Computed values

HSE06-D3(BJ)//r²SCAN+rVV10 gives a neutral Y atom on Al's site in H-covered AlN(0001)-2×2 with N adatoms (periodic cell with a 1.00 nm² cross section) (remark: r2SCAN+rVV10 missed its lab check) a segregation energy from the fifth atomic layer to the top atomic layer (a covered site) (negative if favourable) of 0.00 eV, a segregation energy from the fifth atomic layer to the top atomic layer (a site that bears an adatom) (negative if favourable) of -2.20 eV and a segregation energy from the fifth atomic layer to the third atomic layer (negative if favourable) of -1.72 eV.